DFT results

ThRuTe [P4/nmm] by r2SCAN+rVV10 -> E_form -0.59 eV atom⁻¹
AcNi2Al3 [Cmcm] by DFT-PBE -> E_form -0.57 eV atom⁻¹
aluminium vanadate [P-1] by DFT-r2SCAN -> E_form -2.86 eV atom⁻¹
CsKGeO3 [C2/m] by DFT-r2SCAN -> E_form -1.90 eV atom⁻¹
Ni2SbTe2 [Amm2] by DFT-r2SCAN -> E_form -0.23 eV atom⁻¹
CaY2Cu4 [Immm] by DFT-r2SCAN -> E_form -0.16 eV atom⁻¹
LiAuF6 [R-3] by DFT-r2SCAN -> E_form -1.64 eV atom⁻¹
Ta2BeB3 [Fmmm] by DFT-r2SCAN -> E_form -0.73 eV atom⁻¹
Pd5Au2Bi [I4/mmm] by r2SCAN+rVV10 -> E_form -0.14 eV atom⁻¹
MgZn2F6 [P-31m] by r2SCAN+rVV10 -> E_form -3.02 eV atom⁻¹
CaMgGa [P-62m] by DFT-r2SCAN -> E_form -0.40 eV atom⁻¹
LaNi [Cmcm] by DFT-PBE -> E_form -0.32 eV atom⁻¹ [experiment: formation enthalpy = -49.6 kJ/mol (298 K, high temperature calorimetry)]